DFT results

We ran RPBE//rev-vdW-DF2 on the elementary step (CH₃)₂NNH₂(ad) → CH₃N(CH₂)NH₂(ad) + H(ad) on acac-modified Ir(111) (ligand density 3.1 nm⁻²) (1.61 nm² cell, acac: acetylacetonate) (remark: the layer has a lower arrangement that the search missed; the layer rearranges into a higher form than its reference, and a lower one may exist; the search may have missed a lower arrangement of the layer) and found that its TS energy vs. gas-phase reactant is 2.57 eV.
We ran r2SCAN with semicore states on an In atom (bonded to 6 O at 2.11 to 2.22 Å) in amorphous InGaO_x (In/Ga = 2/1) (sample 3, generated by quenching, no defect introduced) (remark: such values missed their lab check, which had only other elements; a learned potential made the glass) and found that its ¹¹⁵In quadrupolar coupling constant C_Q is 131 MHz.
We ran PBE0-D3(BJ)/SMD//B3LYP-D4 with 12 explicit outer waters on the aqueous equilibrium [Sn(C6H4O2)(OH)2(H2O)2] ⇌ [Sn(C6H4O2)(OH)3(H2O)]⁻ + H⁺ (ligand, in any protonation state: catecholate) (remark: the same calculation in ωB97M-V/SMD missed its lab check; the method's mean absolute error on like measurements is 2.2 log units) and found that its acid dissociation constant (pKa) at 25 °C is 3.9.
When an O atom (bonded to 2 Ga and 1 Zn; 3.38 Å from the defect) at interstitial H (charge -1; as H on metal; nearest metals Zn at 1.6 Å, Zn at 1.8 Å, Ga at 3.1 Å, Ga at 3.1 Å and Zn at 3.3 Å) in amorphous GaZnO_x (Ga/Zn = 1/1) is calculated with HSE06 on r2SCAN geometries (remark: such values missed their lab check; a learned potential made the glass; usually not the lowest form at this charge), the ¹⁷O quadrupole coupling C_Q (eQV_zz/h) is 5.91 MHz.
When a Ga atom (bonded to 4 O at 1.81 to 1.86 Å) (the 3rd highest in coupling of 3 such) in amorphous Ga-Zn oxide (Ga:Zn = 5:1) (defect-free, quenched sample 8) is calculated with LAK on r2SCAN geometries (remark: such values missed their lab check; a learned potential made the glass), the nuclear quadrupole coupling constant C_Q of ⁷¹Ga is -9.5 MHz.
When the band of the Ru-C stretch of CH bonded to two C and Ru (mixed with the Ru-N stretch of NH bonded to C and Ru; the lower in wavenumber of 2 such; one mode per cell) at the reacting site after the step aniline → NHPh* + H* (aniline dissociates at a bond to H) on bare ruthenium (0001) substrate (lateral cell size 1.0 nm²) is calculated with r2SCAN+rVV10 (remark: not checked against measurements; the product may have lower forms), the infrared band strength per cell for out-of-plane polarisation is 2.1 km/mol.
We ran RPBE//rev-vdW-DF2 on the reaction Ni(CH₂CHCH₂)₂* → Ni(CH₂CHCH₂)* + CH₂CHCH₂* on Si-terminated NiSi₂(111) precovered with 5.2 CH₂CHCH₂ per nm² (simulation cell of 1.15 nm² in the surface plane) (remark: the surface itself rearranges; it may split as it lands; the layer has a lower arrangement that the search missed; the layer rearranges into a higher form than its reference, and a lower one may exist; the search may have missed a lower arrangement of the layer; the reactant is unbound in this method, so this means little) and found that its Ea from the adsorbed reactant is 1.95 eV.
When the reaction H* + H* → H2(g) (recombinative desorption) at two top atoms that face each other across a trough (In-H and Sb-H) on otherwise clean InSb(110) (1.80 nm² cell) is calculated with transition-state theory on ωB97M-V//r2SCAN+rVV10 (remark: r2SCAN+rVV10 missed its lab check on barriers), the log10(k/s⁻¹) at 300 °C is 4.7, the log10(k/s⁻¹) at 400 °C is 5.9 and the log10(k/s⁻¹) at 500 °C is 6.8.